Computed values

DFT-PBEsol gives Al1 Cu2 O4 Sc1 in C2/m (+1% isotropic strain within the (001) plane) a maximum distance from Al to its first-shell neighbors of 1.976 Å and a relative change in the (001) interplanar spacing of -0.847 %.
MACE-MPA-0 (machine-learned potential) predicts that CoCuAl4O8 in F-43m has a longitudinal wave speed c_L in a polycrystal of 8.010 km/s, a polycrystalline transverse sound velocity of 4.219 km/s and a Debye characteristic temperature from elastic data of 655.8 K.
PBE+SOC predicts that Ca2 Pb3 Sn3 in P-4m2 has a mean density of states in a window of roughly ±0.2 eV centred on E_F of 0.397 states/eV per atom.
SevenNet-0 (machine-learned potential) gives WC-type TaN (-1.5% isotropic strain within the (0001) plane) an energy relative to the unstrained structure of 9.049 meV per atom and a direction-averaged in-plane stress σ_ip (positive for tension) of -9.026 GPa.
TPSS predicts that cubic perovskite RbPbBr3 has a computed smallest direct gap of 1.873 eV.
DFT-PBEsol gives AgIn in C2/m (-2.4% biaxial strain in the (001) plane) a mean density of states in a window of roughly ±0.2 eV centred on E_F of 0.296 states/eV per atom, an avg. Fermi velocity v_F of 12.42 10⁵ m/s, an energy relative to the unstrained structure of 9.677 meV per atom and a direction-averaged in-plane stress σ_ip (positive for tension) of -3.296 GPa.
DFT-HSE06 predicts that Lu1 O3 Y1 in P3m1 (keeping the LaYO3 lattice) has a computed band-gap energy of 4.9 eV.
PBE0 gives As4 Cd3 Mg3 in P-42m (keeping the Mg3Cd3P4 lattice) a computed band-gap energy of 1.6 eV.